1. trigonal Na2LiGa3S3Se3 [#157]: HSE06@PBE computed band-gap energy 1.69 eV
2. B2 CaCd [#221]: RPBE computed band-gap energy 0.00 eV
3. chalcopyrite magnesium silicon nitride(110) surface [#122], 9.8 Å thin film: PBE0@PBE computed band-gap energy 4.67 eV [observed: bulk MgSiN2 (Pna21): band gap = 5.6 eV (X-ray emission and absorption)]
4. cubic MgCu2 [#227]: WC computed band-gap energy 0.00 eV [observed: band gap = 0 eV (metallic, no gap)]
5. rhombohedral InCu3O2(0001) surface [#166], 9.8 Å thin film: PBE computed band-gap energy 0.16 eV
6. SnSiO4 [Cmmm]: HSE06@PBE computed band-gap energy 4.04 eV
7. trigonal Ga2AlAs3(11-20) surface [#156], 10.1 Å thin film: HSE06 computed band-gap energy 1.36 eV
8. CdSn3O4 [Amm2], sheet, 1 layer: LDA computed band-gap energy 1.44 eV